r2SCAN+U predicts that NiMn2OsO6 (space group P1) has a volume of 10.6 Å³/atom.
r2SCAN+rVV10 predicts that (H3O)2Sr(SO4)2 (space group R-3c) has a magnetic moment of 0.00 μB/atom.
r2SCAN+rVV10 gives LiCuS (space group P63/mmc) a formation energy of -0.79 eV/atom.
r2SCAN+U gives NiPdF4 (space group P-421m) a bulk modulus of 109 GPa.